Crystal; Case; Functional; Remark; Result
Co(tmeda)Cl2 adsorbed on Si-terminated CoSi2(111) precovered with 8.1 Cl per nm²; 1.49 nm² cell, tmeda: tetramethylethylenediamine; optB88-vdW//rev-vdW-DF2; "the same calculation in rev-vdW-DF2 missed its lab check on clean surfaces; the surface itself rearranges"; adsorption energy E_ads (negative = bound) -1.14 eV
Co(acac)3 adsorbed on Co/Si-terminated CoSi(100) precovered with 10.2 H per nm²; 1.56 nm² cell, acac: acetylacetonate; r²SCAN+rVV10//rev-vdW-DF2; "the same calculation in rev-vdW-DF2 missed its lab check on clean surfaces; the slab's lower magnetic state isn't used"; adsorption energy E_ads (negative = bound) -0.77 eV
MoCl₄* on Si-terminated Mo₃Si(110) precovered by N(CH₃)₂* at 3.7 nm⁻²; slab area 1.35 × 10⁻¹⁴ cm² per cell; RPBE//rev-vdW-DF2; "the same calculation in rev-vdW-DF2 missed its lab check on clean surfaces; the layer rearranges into a higher form than its reference, and a lower one may exist; the search may have missed a lower arrangement of the layer"; adsorption energy E_ads (negative = bound) -0.15 eV
H₂O₂* on hfac-precovered Rh(111) (1.3 hfac/nm²); 1.57 nm² cell, hfac: hexafluoroacetylacetonate; r²SCAN+rVV10//rev-vdW-DF2; "the same calculation in rev-vdW-DF2 missed its lab check on clean surfaces; an adsorbed state may be short-lived; the slab's lower magnetic state isn't used"; adsorption energy E_ads (negative = bound) -1.20 eV
CH3 adsorbed on Ru(10-15) precovered with 2.4 Me-amd per nm²; 1.69 nm² cell, Me-amd: N,N'-dimethylacetamidinate; optB88-vdW//rev-vdW-DF2; the same calculation in rev-vdW-DF2 missed its lab check on clean surfaces; adsorption energy E_ads (negative = bound) -1.96 eV
cyclo[CH2CH2CH2CH2CH2CH2CH2CH2] adsorbed on Al/Cu-terminated η2-CuAl(001) (axes b < c < a); -; optB88-vdW//rev-vdW-DF2; the same calculation in rev-vdW-DF2 missed its lab check; "adsorption energy E_ads (negative = bound) -0.71 eV; reaction energy of formation from gaseous CH₄ and gaseous H₂ 4.75 eV"
Ir(C2H4)2(acac) adsorbed on Ir(111) precovered with 7.4 Si per nm²; 1.61 nm² cell, acac: acetylacetonate; rev-vdW-DF2; this method missed its lab check on clean surfaces; adsorption energy E_ads (negative = bound) -3.14 eV
Al(N(CH3)2)2Cl adsorbed on Al/Cu-terminated θ-CuAl2(101); -; r²SCAN+rVV10//rev-vdW-DF2; the same calculation in rev-vdW-DF2 missed its lab check; "adsorption energy E_ads (negative = bound) -2.80 eV; formation energy relative to Al(s), CH₄(g), NH₃(g), HCl(g) and H₂(g) -0.16 eV"